Computed values

GeBiInSe₄, 2D sheet by HSE06@PBE -> ionization energy 5.94 eV
ordered AlAs₀.₈Sb₀.₂ (R3m, No. 160) by DFT-PBEsol -> directionally averaged hole effective mass (harmonic mean) 0.254 m_e
Cr₂PBr₂I (Pmm2, No. 25), antiferromagnetic order between adjacent (110) planes by rev-vdW-DF2 -> cell volume per atom 23.8 Å3/atom
ordered In₂S₁.₅Se₁.₅ (R32, No. 155), -2.4% (101̄0) biaxial strain by DFT (r2SCAN) -> cell volume per atom 23.5 Å3/atom
MnFeCo₃Pd₃ (P4mm, No. 99), +1.6% (001) biaxial strain by DFT-PBE -> cell volume per atom 13.4 Å3/atom
Si₅C₃ (Pm, No. 6) by rSCAN -> calculated bandgap 0.00 eV
Cu₂PbGeSe₄ (I4̄, No. 82), -3% (001) biaxial strain by PET-OMAD-S (machine-learned potential) -> E_strained − E_unstrained 5.985 meV/atom, direction-averaged in-plane stress σip (positive for tension) -1.352 GPa
ordered GeS₁.₇₅Se₀.₂₅ (R3m, No. 160) by GW (G0W0 from PBE) (remark: doubtful: the step to a band edge, which was taken from another method's bands, may not hold here) -> calculated bandgap 0.71 eV
ordered Sn₀.₃₇₅Ge₀.₆₂₅ (P3m1, No. 156), [11̄00] axis strained uniaxially by +1% by PET-OMat-S+D3(BJ) (machine-learned potential) -> E_strained − E_unstrained 0.617 meV/atom, σ (uniaxial, tension positive) 0.733 GPa
GaN by DFT-PBEsol -> calculated bandgap 1.90 eV; vs observed: band gap 3.4 eV (2H)
Pd2InSn (P4/mmm) by DFT-PBE (remark: doubtful: it includes the strain energy of another functional's geometry) -> E_form -0.30 eV per atom
Ga₃PAsSb (Cm, No. 8) by DFT-PBEsol -> unit-cell parameter a 13.44 Å, length of lattice vector b 4.054 Å, lattice constant c 5.734 Å, density ρ 5.133 g/cm^3, average nearest-neighbor distance ⟨dNN⟩ 2.422 Å, conventional unit-cell parameter β 115.2 deg
Co2OS (P-4m2), no spin by PBE+D2 -> N(E) within ~0.4 eV of EF 1.223 states/eV per atom
Mg2WB6 (P6/mmm), +1% biaxial strain in the (0001) plane by DFT-PBEsol -> N(E) within ~0.2 eV of EF 0.255 states/eV per atom, direction-averaged in-plane stress σip (positive for tension) 5.925 GPa
CdBe₃Te₄ (Cm, No. 8) by PBE0@PBE -> calculated bandgap 3.10 eV
Zn2SSe (P63mc), +1% biaxial strain in the (0001) plane by Stillinger-Weber (force field) -> E_strained − E_unstrained 1.708 meV/atom, direction-averaged in-plane stress σip (positive for tension) 1.292 GPa